Computed values

r2SCAN run on Ta₅N₆ (space group P6₃/mcm), interstitial H atom, most stable site, H next to 1 N, host N displaced off the lattice sites (remark: the real crystal is probably full of vacancies, unlike this ideal one) finished: Bader charge of H = 0.43 e, Bader volume of H = 2.2 Å³